Zn2Sn2AsP3 in C2; the study of doping limits (r²SCAN, against HSE06's band edges); depth of the n-type pinning level below the bottom of the conduction band: 0.11 eV; Fermi-level limit for hole doping, measured upward from the top of the valence band: -0.06 eV
KBiO3 in P6322; the study of doping limits (r²SCAN, against HSE06's band edges); depth of the n-type pinning level below the bottom of the conduction band: -1.33 eV